SiGe (Ge content 46.875%)/SiGe (Ge content 3.125%) interface, pseudomorphic on Si(001) by HSE06 + SOC => electron barrier from the first layer into the second -0.157 eV, hole barrier from the first layer into the second 0.455 eV, calculated first layer's gap 0.799 eV, calculated second layer's gap 1.10 eV
film of P6_3/mmc tungsten disulfide (0001) on P4/ncc tristrontium silicate (110) by r2SCAN+rVV10 with HSE06 band edges => valence offset (film less substrate) -0.169 eV, conduction offset (film less substrate) -4.28 eV
ML palladium diselenide in contact with ruthenium dioxide (110) by r2SCAN+rVV10 with HSE06 band edges (remark: this method failed a lab check: a barrier's change between two contacts, against spectra) => electron barrier 1.26 eV, hole barrier 0.981 eV
R-3m boron subphosphide (0001) with a P6_3/mmc titanium (0001) overlayer by r2SCAN+rVV10 (remark: this method failed a lab check: work of separation) => work of separation 5.51 J/m²
Fm-3m holmium nitride (100) with a Fm-3m magnesium oxide (100) overlayer by r2SCAN+rVV10 => work of separation 0.629 J/m², shortest distance across 2.53 Å, interface dipole -0.561 eV
BiIn4Sb3O16 in P-1 by r2SCAN => net moment 0.0 μB per atom
Fm-3m platinum (100) contact to P4/nmm bismuth oxybromide (001) by r2SCAN+rVV10 with HSE06 band edges (remark: this method failed a lab check: a barrier's change between two metals on one substrate) => electron barrier -0.291 eV, hole barrier 3.09 eV
Pm-3m SrHg(110) on Fm-3m NaCl(110), fit 3 by r2SCAN+rVV10 => shortest distance across 3.02 Å, interface dipole 0.903 eV
P4/nmm BaHfN2 (001) with a F-43m copper(I) iodide (110) overlayer by r2SCAN+rVV10 => work of separation 0.833 J/m², shortest distance across 1.83 Å, interface dipole 2.01 eV
film of I4/mmm Ba4Sb2O (001) on Fd-3m silicon (110), coincidence cell 3 by r2SCAN+rVV10 with HSE06 band edges => valence offset (film less substrate) -0.0421 eV, conduction offset (film less substrate) -0.202 eV
I-42d SiO2(100) on I-42d AgAlTe2(110) by r2SCAN+rVV10 with HSE06 band edges => valence offset (film less substrate) -3.59 eV, conduction offset (film less substrate) 2.28 eV
I4/mmm Ca4As2O (001) with a Fm-3m strontium oxide (100) overlayer by r2SCAN+rVV10 => work of separation 0.660 J/m², shortest distance across 2.34 Å, interface dipole -1.80 eV
Pm-3m barium stannate (110) with an I4_1md niobium arsenide (101) overlayer, coincidence cell 2 by r2SCAN+rVV10 => shortest distance across 1.86 Å, interface dipole -0.113 eV
P3221 SiO2(10-10) on Cmc21 Si2N2O(110) by r2SCAN+rVV10 with HSE06 band edges => valence offset (film less substrate) -1.24 eV, conduction offset (film less substrate) -0.0315 eV
platinum (001) on top of germanium dioxide (110) (rutile type) by r2SCAN+rVV10 => spacing 1.72 Å
W(110) on Y2O3(110) (bixbyite structure) by r2SCAN+rVV10 with HSE06 band edges => electron barrier 1.94 eV
cubic VMgO2 in No. 227 by r2SCAN => calculated band gap 1.9 eV
tetragonal ReW2Ta2 in No. 139 by r2SCAN => net moment 0.0 μB per atom
R-3m Y2C(0001) on P63/mmc Tm(0001) by r2SCAN+rVV10 => work of separation 2.26 J/m², shortest distance across 3.79 Å, contact potential 0.671 eV
Fm-3m platinum (100) contact to Fm-3m lithium hydride (100), coincidence cell 2 by r2SCAN+rVV10 with HSE06 band edges (remark: this method failed a lab check: a barrier's change between two metals on one substrate) => electron barrier 1.87 eV, hole barrier 2.09 eV
F-43m gallium nitride (110) with an I4/mcm pentavanadium trisilicide (100) overlayer by r2SCAN+rVV10 => shortest distance across 1.91 Å, interface dipole -0.855 eV
P6_3mc lead iodide (0001) [4H polytype] with a Fm-3m platinum (111) overlayer by r2SCAN+rVV10 => shortest distance across 2.74 Å, interface dipole 1.19 eV
F-43m aluminum phosphide (100) with a Fm-3m lithium bromide (100) overlayer by r2SCAN+rVV10 => work of separation 0.685 J/m², shortest distance across 2.55 Å, interface dipole -1.67 eV
F-43m NbRuSb (110) with a Pm-3m lanthanum aluminate (110) overlayer by r2SCAN+rVV10 => work of separation 1.62 J/m², shortest distance across 1.92 Å, interface dipole -0.501 eV